Calculated properties

## isolated V⁰–Kr⁰ atom pair, zero of energy at infinitely separated atoms, lowest electronic state obtained
scalar-relativistic Hartree-Fock results
remark: not checked against measurements
pair potential V(r) at r = 1.2 Å: 61.00 eV
pair potential V(r) at r = 1.3 Å: 42.84 eV
pair potential V(r) at r = 1.4 Å: 30.33 eV
pair potential V(r) at r = 1.5 Å: 21.60 eV
pair potential V(r) at r = 1.6 Å: 15.33 eV
pair potential V(r) at r = 1.8 Å: 7.748 eV

## an isolated pair of neutral Na and Pd atoms, lowest electronic state found, relative to the separate atoms
scalar-relativistic ωB97M-V results
remark: not checked against measurements
pair potential V(r) at r = 1.8 Å: 2.043 eV
pair potential V(r) at r = 2 Å: 0.381 eV
pair potential V(r) at r = 2.2 Å: -0.400 eV

## isolated Zn⁰–Zr⁰ atom pair, zero of energy at infinitely separated atoms, lowest electronic state obtained
scalar-relativistic LDA results
remark: not checked against measurements
pair potential V(r) at r = 0.7 Å: 567.5 eV
pair potential V(r) at r = 0.8 Å: 328.2 eV
pair potential V(r) at r = 0.9 Å: 200.2 eV
pair potential V(r) at r = 1 Å: 126.4 eV
pair potential V(r) at r = 1.1 Å: 81.26 eV
pair potential V(r) at r = 1.2 Å: 52.71 eV

## isolated Ca⁰–W⁰ atom pair, zero of energy at infinitely separated atoms, lowest electronic state obtained
scalar-relativistic LDA results
remark: not checked against measurements; lacks spin-orbit coupling, which matters here
pair potential V(r) at r = 1 Å: 136.0 eV
pair potential V(r) at r = 1.1 Å: 85.71 eV
pair potential V(r) at r = 1.2 Å: 54.76 eV
pair potential V(r) at r = 1.3 Å: 34.61 eV
pair potential V(r) at r = 1.4 Å: 21.07 eV
pair potential V(r) at r = 1.5 Å: 12.36 eV

## isolated In⁰–Re⁰ atom pair, zero of energy at infinitely separated atoms, lowest electronic state obtained
scalar-relativistic CCSD(T) results
remark: not checked against measurements; lacks spin-orbit coupling, which matters here
pair potential V(r) at r = 1.8 Å: 9.971 eV
pair potential V(r) at r = 2 Å: 3.651 eV
pair potential V(r) at r = 2.2 Å: 1.031 eV
pair potential V(r) at r = 2.4 Å: -0.184 eV

## isolated Ne⁰–Mn⁰ atom pair, zero of energy at infinitely separated atoms, lowest electronic state obtained
scalar-relativistic ωB97M-V results
remark: not checked against measurements
pair potential V(r) at r = 1.5 Å: 5.437 eV
pair potential V(r) at r = 1.6 Å: 3.648 eV
pair potential V(r) at r = 1.8 Å: 1.804 eV
pair potential V(r) at r = 2 Å: 1.004 eV
pair potential V(r) at r = 2.2 Å: 0.598 eV
pair potential V(r) at r = 2.4 Å: 0.359 eV

## an isolated pair of neutral Li and Y atoms, lowest electronic state found, relative to the separate atoms
scalar-relativistic ωB97M-V results
remark: not checked against measurements
pair potential V(r) at r = 0.35 Å: 753.4 eV
pair potential V(r) at r = 0.4 Å: 548.0 eV
pair potential V(r) at r = 0.45 Å: 403.1 eV
pair potential V(r) at r = 0.5 Å: 301.0 eV
pair potential V(r) at r = 0.6 Å: 176.9 eV
pair potential V(r) at r = 0.7 Å: 111.1 eV

## an isolated pair of neutral Tl and Bi atoms, lowest electronic state found, relative to the separate atoms
scalar-relativistic CCSD(T) results
remark: not checked against measurements; lacks spin-orbit coupling, which matters here
pair potential V(r) at r = 2 Å: 5.224 eV
pair potential V(r) at r = 2.2 Å: 1.624 eV
pair potential V(r) at r = 2.4 Å: -0.053 eV
pair potential V(r) at r = 2.6 Å: -0.829 eV

## an isolated pair of neutral Si and Kr atoms, lowest electronic state found, relative to the separate atoms
scalar-relativistic MP2 results
remark: not checked against measurements
pair potential V(r) at r = 1.8 Å: 5.067 eV
pair potential V(r) at r = 2 Å: 2.376 eV
pair potential V(r) at r = 2.2 Å: 1.104 eV
pair potential V(r) at r = 2.4 Å: 0.488 eV
pair potential V(r) at r = 2.6 Å: 0.184 eV
pair potential V(r) at r = 2.8 Å: 0.038 eV

## an isolated pair of neutral Na and La atoms, lowest electronic state found, relative to the separate atoms
scalar-relativistic LDA results
remark: not checked against measurements
pair potential V(r) at r = 0.5 Å: 1132.3 eV
pair potential V(r) at r = 0.6 Å: 665.4 eV
pair potential V(r) at r = 0.7 Å: 402.1 eV
pair potential V(r) at r = 0.8 Å: 244.5 eV
pair potential V(r) at r = 0.9 Å: 153.5 eV
pair potential V(r) at r = 1 Å: 100.8 eV

## an isolated pair of neutral Cr and Mn atoms, lowest electronic state found, relative to the separate atoms
scalar-relativistic r²SCAN results
remark: not checked against measurements
pair potential V(r) at r = 0.5 Å: 1062.0 eV
pair potential V(r) at r = 0.6 Å: 530.2 eV
pair potential V(r) at r = 0.7 Å: 278.1 eV
pair potential V(r) at r = 0.8 Å: 153.5 eV
pair potential V(r) at r = 0.9 Å: 87.48 eV
pair potential V(r) at r = 1 Å: 49.74 eV

## an isolated pair of neutral Ga and In atoms, lowest electronic state found, relative to the separate atoms
scalar-relativistic MP2 results
remark: not checked against measurements
pair potential V(r) at r = 0.8 Å: 438.5 eV
pair potential V(r) at r = 0.9 Å: 277.2 eV
pair potential V(r) at r = 1 Å: 172.5 eV
pair potential V(r) at r = 1.1 Å: 107.0 eV
pair potential V(r) at r = 1.2 Å: 67.08 eV
pair potential V(r) at r = 1.3 Å: 42.59 eV

## isolated La⁰–W⁰ atom pair, zero of energy at infinitely separated atoms, lowest electronic state obtained
scalar-relativistic ωB97M-V results
remark: not checked against measurements
pair potential V(r) at r = 0.4 Å: 8750.3 eV
pair potential V(r) at r = 0.45 Å: 6053.1 eV
pair potential V(r) at r = 0.5 Å: 4337.6 eV
pair potential V(r) at r = 0.6 Å: 2378.1 eV
pair potential V(r) at r = 0.7 Å: 1359.2 eV
pair potential V(r) at r = 0.8 Å: 804.2 eV

## isolated Ne⁰–Ca⁰ atom pair, zero of energy at infinitely separated atoms, lowest electronic state obtained
scalar-relativistic ωB97M-V results
remark: not checked against measurements
pair potential V(r) at r = 0.9 Å: 71.36 eV
pair potential V(r) at r = 1 Å: 49.39 eV
pair potential V(r) at r = 1.1 Å: 34.42 eV
pair potential V(r) at r = 1.2 Å: 23.62 eV
pair potential V(r) at r = 1.3 Å: 15.89 eV
pair potential V(r) at r = 1.4 Å: 10.55 eV

## isolated Y⁰–Xe⁰ atom pair, zero of energy at infinitely separated atoms, lowest electronic state obtained
scalar-relativistic PBE0 results
remark: not checked against measurements
pair potential V(r) at r = 3.75 Å: 0.039 eV

## isolated Si⁰–S⁰ atom pair, zero of energy at infinitely separated atoms, lowest electronic state obtained
scalar-relativistic PBE0 results
remark: not checked against measurements
pair potential V(r) at r = 0.9 Å: 90.33 eV
pair potential V(r) at r = 1 Å: 60.57 eV
pair potential V(r) at r = 1.1 Å: 39.01 eV
pair potential V(r) at r = 1.2 Å: 23.19 eV
pair potential V(r) at r = 1.3 Å: 12.05 eV
pair potential V(r) at r = 1.4 Å: 4.546 eV